compound	symmetry	system	method	remark	result
hexagonal La<sub>2</sub>O<sub>3</sub>(0001) hydroxylated to 10.0 OH groups/nm²	-	surface O atom (bonded to 2 H and 2 La; donating an H bond to F, donating an H bond to O; 0.1 Å above the adsorbate-free surface's top heavy atom) beside reacted HF (split into F (on La) and H (on O)), adsorption density 0.83 nm⁻²	r²SCAN ΔSCF on r²SCAN+rVV10 geometries	its lab check passed, but had no case like this; one of several forms of this termination; the surface is metastable, as it has a lower form; other products may be lower; a little less sure, as it converged slowly	E<sub>B</sub>(O 1s) (adsorbate-free surface E<sub>vac</sub> = 0, calibrated to one experimental line) 536.28 eV
cubic scandia	Ia-3, #206	potassium replacing scandium, Wyckoff 8a site with 6 O neighbours, mean distance 2.12 Å, chemical potentials set to the elemental phases	rev-vdW-DF2 with HSE06 band edges	not converged with the cell's size; not checked against measurements	defect formation energy at mid-gap 6.72 eV; lowest-formation-energy charge state at midgap -2 e
OH-terminated amorphous SiO<sub>2</sub> (4.1 OH nm⁻²)	-	reaction O-H* + O-Sn(OMe)3* → (O)2Sn(OMe)2* + MeOH (later ligand exchange; following O-H* + Sn(OMe)4 → O-Sn(OMe)3* + MeOH; the grafted Sn is bonded to one O and one OH of the surface), 1.45 nm² supercell	rev-vdW-DF2//r²SCAN+rVV10	r2SCAN+rVV10 missed its lab check on barriers; one patch of a glass that a learned potential made	energy barrier 0.51 eV; backward activation energy from the adsorbed product complex 0.53 eV; maximum rise in energy from any state to a later one on the full reaction and desorption profile 0.77 eV
amorphous ternary oxide containing indium and gallium in a mole ratio of 2 to 1	-	O atom (bonded to 4 In; 3.71 Å from the defect) at an O vacancy holding two H (charge +2; as one H on metal and a hydroxyl; the missing O was bonded to 1 In and 2 Ga; nearest metals Ga at 2.0 Å, Ga at 2.1 Å, In at 2.4 Å, In at 3.0 Å and Ga at 3.7 Å)	r2SCAN meta-GGA	such values missed their lab check; a learned potential made the glass	NQCC C_Q for ¹⁷O 1.71 MHz; asymmetry parameter η of the electric field gradient tensor 0.38
a free-standing (001) film of 6 cation layers cut from polar orthorhombic (Pca21) Hf0.5Zr0.5O2	-	polar axis c, Hf and Zr in alternate planes, 1×2 cell, with 2 × (OH⁻ added on the positive face and H⁺ added on the negative face), doped with 1 Zn for Hf and 1 O vacancy per 53 Å² cell, dopants in the outermost cation layer at the polarization's positive face	PBEsol on r²SCAN+rVV10 geometries	not checked against measurements; the doped film is only metastable; sensitive to the arrangement of H	dopant-induced shift in the vacuum-level step ΔE<sub>vac</sub> (P+ surface minus P− surface) 0.06 eV
Mo segregant at the Ta-terminated Cu(111)/WC-type TaN(0001) coincidence interface	-	A = 0.66 nm² per solute, coincidence lattice of 4:3 surface meshes, azimuthal rotation 30°, TaN strained by -0.6% and -0.6%	r2SCAN meta-GGA	this method missed its lab check; an idealized interface, with no sites tried inside the TaN; the host has moments that may be an artifact; the conductor would break within itself first	ΔW<sub>sep</sub> per solute atom (Rice-Wang), solute on the Cu fracture surface, negative for embrittlement 1.14 eV; change in work of separation per area for cleavage that leaves the solute on copper 0.27 J/m²
alpha-Al2O3	R-3c	F on O's site next to Zn on Al's site, charge -1, spin 1/2, about C1 symmetry, nucleus: O with 3 Al at 1.81 to 1.90 Å and 1 Zn at 1.93 Å, 1.93 Å from the atom with the most spin	HSE06 hybrid DFT	this charge is never the stable one	site-projected net spin of p character (PAW sphere) 0.029 electrons
amorphous InGa<sub>3</sub>Zn<sub>2</sub>O<sub>8</sub> with an amorphous Al<sub>2</sub>O<sub>3</sub> overlayer	-	O atom (bonded to 1 Al at 1.77 Å, 1 Zn at 1.94 Å and 1 In at 2.14 Å; 2.5 Å from the defect's centre; 1.8 Å into the amorphous InGa3Zn2O8 from the interface) at N on O's site with added H (charge 0; 1.0 Å into the amorphous InGa3Zn2O8 from the interface) in a stack	HSE06 hybrid DFT	one small model of the interface	q<sub>IAO</sub>(O) in the ground state -1.03 e
InGaAs<sub>2</sub>	-	In primary knock-on atom (PKA), ZB with CuAu ordering, 4 As nearest neighbours, 144-atom cell, 0 K, PKA direction ~3° off [111], 2° off the nearest-neighbour bond, straight-line miss distance 0.1 Å at the As atom 2.6 Å ahead	r²SCAN molecular dynamics	not checked against measurements; from the kinematics of one head-on collision with a free atom	kinematic threshold energy E<sub>th</sub> of incident Xe ions for any lasting lattice damage 10.4 eV; threshold electron energy for any lasting knock-on damage 393 keV
amorphous ternary oxide containing gallium and zinc in a mole ratio of 2 to 1	-	O atom (bonded to 2 Ga and 1 Zn at 1.82 to 1.97 Å), defect-free quenched configuration #5	LAK on r²SCAN geometries	such values missed their lab check; a learned potential made the glass	NQCC C_Q for ¹⁷O 3.53 MHz
product complex of the gas-phase silylation Ni(tmeda)Cl2 + SiH4 → Ni(tmeda)(SiH3)Cl + HCl	-	triplet; tmeda: tetramethylethylenediamine	ωB97X-D3(BJ)	-	H–Cl distance (bond formed in the reaction) 1.31 Å; MBO(H–Cl) for the bond formed during the reaction 0.88
clean Si(100)-p(2×2) with buckled dimers	-	band of the N-C stretch of CH3 bonded to N (mixed with the C-C stretch of CH3 bonded to C; the lower in wavenumber of 2 such; 3 modes per cell) at the reacting site after the step Hf(NEtMe)4 → Hf(NEtMe)3* + NEtMe*, cell area 1.2 nm²	DFT (PBEsol)	not checked against measurements; the product may have lower forms; rough, from few k-points	absolute IR intensity A per cell (E ∥ surface, both directions summed) 330 km/mol
3C-silicon carbide	-	nickel replacing silicon, 3C polytype, charge 0, spin 1, about Cs symmetry, nucleus: Si with 4 C at 1.88 to 1.90 Å, 3.1 Å from the atom with the most spin, mean of 2 alike	PBEsol on HSE06 geometries	-	net unpaired spin inside the atomic Voronoi polyhedron 0.013 electrons
hafnon (hafnium orthosilicate)	-	boron replacing silicon complexed with a silicon antisite on the hafnium site, charge -2, spin 1/2, about Cs symmetry, nucleus: O with 1 B at 1.54 Å, 1 Si at 1.75 Å and 1 Hf at 2.20 Å, 1.75 Å from the atom with the most spin, mean of 2 alike	r²SCAN on HSE06 geometries	-	eQV_zz/h at the ¹⁷O nucleus 4.55 MHz; net unpaired spin inside the atomic Voronoi polyhedron 0.028 electrons
ZrO<sub>2</sub>(-111) (monoclinic, hydroxylated, bridging OH at 4.5 nm⁻²)	-	surface O atom (bonded to H and Zr; accepting an H bond from O; 0.4 Å above the adsorbate-free surface's top heavy atom) beside intact adsorbed EtCOOH, adsorption density 0.75 nm⁻²	PBEsol ΔSCF on r²SCAN+rVV10 geometries	its lab check passed, but had no case like this; at best metastable, as a reacted form is lower; a bond of the surface opens	E<sub>B</sub>(O 1s) (adsorbate-free surface E<sub>vac</sub> = 0, calibrated to one experimental line) 536.47 eV; O 1s relative binding energy (substrate line set to zero) 1.64 eV
I adatom on Si-terminated tetragonal MoSi<sub>2</sub>(112) at an initial F coverage of 14.5 nm⁻²	-	surface cell area 1.24 nm²	rev-vdW-DF2	this method missed its lab check on clean surfaces; the surface itself rearranges; the layer rearranges into a higher form than its reference, and a lower one may exist; the layer has a lower arrangement that the search missed; may include a further rebuilding of the surface	energy of adsorption (negative = exothermic) -1.90 eV; change in adsorbate binding energy from the clean surface (positive = weakened, negative = strengthened) 0.81 eV
platinum dialuminide	Fm-3m, #225	iridium replacing aluminum	optB86b-vdW on r²SCAN geometries	not checked against measurements	Ir impurity formation energy, referenced to bulk Ir and bulk Al 1.77 eV
a-InGaZnO (In:Ga:Zn = 2:1:3)	-	In atom (bonded to 5 O; to 6 O without the defect; 2.54 Å from the defect) at an O vacancy (charge +2; the missing O was bonded to 1 In and 3 Zn; nearest metals Zn at 1.9 Å, Zn at 2.1 Å, In at 2.5 Å, Zn at 2.6 Å and Zn at 3.1 Å)	LAK on r²SCAN geometries	such values missed their lab check, which had only other elements; a learned potential made the glass	¹¹⁵In nuclear quadrupole coupling constant (C_Q) -88 MHz
splitting of surface-bound Ta(CO)<sub>2</sub> into surface-bound Ta(CO) and CO on the nitrogen-terminated (10-11) face of the epsilon phase of TaN	-	-	optB88-vdW//rev-vdW-DF2	this method puts whole depositions too far uphill	reaction energy E<sub>rxn</sub>, non-interacting separate adsorbates 0.81 eV
barium tin oxide	Pm-3m, #221	cubic perovskite, uniaxial tension along [111], lateral stresses relaxed	r2SCAN meta-GGA	-	transverse strain along [1-10] at 1% tensile strain -0.2 %; transverse strain along [1-10] at 2.5% tensile strain -0.6 %; transverse strain along [1-10] at 5% tensile strain -1.1 %; transverse strain along [1-10] at 7.5% tensile strain -1.5 %; transverse strain along [1-10] at 10% tensile strain -1.9 %
reaction Ni(EtCp)2* → Ni(EtCp)* + (EtCp)* on Ni/Si-terminated NiSi(111) precovered with 3.9 CH3 per nm²	-	surface cell area 1.54 nm²	optB88-vdW//rev-vdW-DF2	the same calculation in rev-vdW-DF2 missed its lab check on clean surfaces' barriers; a lower path may have been missed; any barrier to entering the layer is left out; DFT didn't follow the whole path	apparent activation energy relative to the gas-phase reactant -0.51 eV
Sn migration along the coincidence-lattice interface of Rh(111) with Si-terminated 3C-SiC(111)	-	4:3 heterointerface supercell, azimuthal angle 30°, misfit strain of 0.7% and 0.7% accommodated in SiC	r2SCAN meta-GGA	this method missed its lab check; an idealized interface	energy of substitutional Sn relative to the lowest-energy Sn configuration there 0.00 eV; E(Sn_Rh + V_Rh pair) − E(most stable Sn state there) 1.17 eV
amorphous ternary oxide containing indium and zinc in a mole ratio of 1 to 2	-	In atom (bonded to 5 O; to 6 O without the defect; 2.49 Å from the defect) at an O vacancy (charge +2; the missing O was bonded to 2 In and 2 Zn; nearest metals Zn at 2.2 Å, In at 2.5 Å, Zn at 2.6 Å, In at 2.6 Å and Zn at 3.3 Å)	r2SCAN meta-GGA	not checked against measurements; a learned potential made the glass; without the cell's charged background, about 0.2 eV higher per unit of positive charge; with the core hole its sign may differ	initial-state contribution to the In 1s binding energy shift from the average over In atoms in the defect-free film 0.26 eV; In 1s binding energy shift in the initial-state approximation, relative to the same atom without the defect 0.29 eV
Si2CN4	Aea2	Al on C's site, with the pure elements as reservoirs	HSE06 hybrid DFT	not checked against measurements	defect formation energy ΔH<sub>D</sub>,q (q = -3, E<sub>F</sub> = E<sub>V</sub>) 13.90 eV